With r2SCAN, we obtain for the (100) facet of HfNi₂Si₂ [I4/mmm] (d_slab = 3.7 Å) a work function of 4.5 eV.

Calculations on N_O (site 1 of 3) in GeSi₂O₆ [C2] (N doping level: 16.7%) with HSE06@PBE yield a calculated HOMO-LUMO energy gap ΔE_HL of 2.655 eV, a net μ_spin per cell of 1 μB and a largest atomic spin magnetic moment of 0.299 μB.